First-principles data

the gas-phase reaction NbEtCl4 → NbCl4 + Et was studied in PBE0-D3(BJ), where its Nb-C bond length to the leaving ligand in the reactant equals 2.154 Å, its total Wiberg-Mayer bond order to the leaving ligand equals 0.90, its relaxed stretching force constant of the bond being broken equals 172 N/m, its Bader charge of the leaving ligand in the reactant equals -0.23 e and its unrelaxed electronic dissociation energy equals 258 kJ/mol.
Within PBE0-D3(BJ), the gas-phase reaction NbF5(C2H4) → NbF5 + C2H4 is found to have a Nb-C bond length to the leaving ligand in the reactant of 2.906 Å, a total Wiberg-Mayer bond order to the leaving ligand of 0.21, a Bader charge of the leaving ligand in the reactant of 0.10 e and an unrelaxed electronic dissociation energy of 60 kJ/mol.
Within PBE0-D3(BJ), the gas-phase reaction Nb(iPr)Cl4 → NbCl4 + iPr is found to have a Nb-C bond length to the leaving ligand in the reactant of 2.159 Å, a total Wiberg-Mayer bond order to the leaving ligand of 0.87, a relaxed stretching force constant of the bond being broken of 153 N/m, a Bader charge of the leaving ligand in the reactant of -0.20 e and an unrelaxed electronic dissociation energy of 257 kJ/mol.
Within PBE0-D3(BJ), the gas-phase reaction NbPhCl4 → NbCl4 + Ph is found to have a Nb-C bond length to the leaving ligand in the reactant of 2.110 Å, a total Wiberg-Mayer bond order to the leaving ligand of 0.91, a relaxed stretching force constant of the bond being broken of 188 N/m, a Bader charge of the leaving ligand in the reactant of -0.27 e and an unrelaxed electronic dissociation energy of 297 kJ/mol.
the gas-phase reaction Nb(iBu)F4 → NbF4 + iBu was studied in PBE0-D3(BJ), where its Nb-C bond length to the leaving ligand in the reactant equals 2.129 Å, its total Wiberg-Mayer bond order to the leaving ligand equals 0.92, its relaxed stretching force constant of the bond being broken equals 203 N/m, its Bader charge of the leaving ligand in the reactant equals -0.26 e and its unrelaxed electronic dissociation energy equals 309 kJ/mol.